crystal & symmetry & system & theory & remark & result \\
\hline
ordered Cd0.5Hg0.5Br2 & P-4m2, no. 115 & Li dopant on a Cd site (LiCd), +2% biaxial strain in the (001) plane, 1/4 doping & PBE+D3(BJ) & doubtful: the moment doesn't fit the electron count, so bands are partly filled on this k-mesh & net spin moment of the cell 0.833 μB; largest spin moment on one atom 0.077 μB \\
Co & Fm-3m & Ru substituting for Co, 1 in 27 & DFT-PBEsol & doubtful & net spin moment of the cell 41.72 μB \\
In2LaN3 & P-3m1, no. 164 & neutral N self-interstitial (N_i), 24 atoms per supercell & DFT (LDA) & doubtful: the moment doesn't fit the electron count, so bands are partly filled on this k-mesh & net spin moment of the cell 0.862 μB; largest spin moment on one atom 0.267 μB \\
CCsN & Amm2, no. 38 & neutral N vacancy (VN), 36 atoms per supercell & DFT-PBEsol & - & net spin moment of the cell 3 μB \\
MoS6W2 & - & Bi dopant on a W site (BiW) (site 1 of 2) in a sheet, 25% Bi doping & TPSS & doubtful & net spin moment of the cell 0.195 μB; largest spin moment on one atom 0.078 μB \\
ZnGeN2 & R3m & neutral Zn vacancy, under -0.8% of biaxial strain in the (0001) plane (on the ordered crystal's own axes), 28-atom cell & revPBE+D3(BJ) & doubtful & net spin moment of the cell 0.222 μB; largest spin moment on one atom 0.071 μB \\
Ge2In6O9Pt & Fm-3m, no. 225 & neutral O vacancy (VO) (14-fold site), 36 atoms per supercell & DFT-PBE & doubtful & net spin moment of the cell 0.109 μB; largest spin moment on one atom 0.004 μB \\
Lu2MgS4 & I41/amd, no. 141 & Ag dopant on a Mg site (AgMg), site fraction 1/4 & RPBE & doubtful & net spin moment of the cell 0.175 μB; largest spin moment on one atom 0.029 μB \\